{"compound": "orthorhombic Ta-Pt compound Ta4Pt", "space_group": "#69", "method": "r2SCAN+D3(BJ)+SOC", "mean atomic volume [Å3/atom]": 17.2}